First-principles data

[r2SCAN meta-GGA] NiCo2Nb (space group R-3m, #166), (0001) slab, 12.3 Å thick film: E_surf = 2.8 J m-2
[r2SCAN meta-GGA] CaBi2O6 (space group P-31m), (11-20) surface, 5.5 Å film: E_surf = 1.1 J m-2